According to r²SCAN, CsPbI2Br perovskite in P4/mmm (remark: doubtful: the cell and its end members may not have kept one structure) has an excess enthalpy over a mechanical mixture of Pm-3m CsPbBr3 and Pm-3m CsPbI3 of 2.627 meV per atom.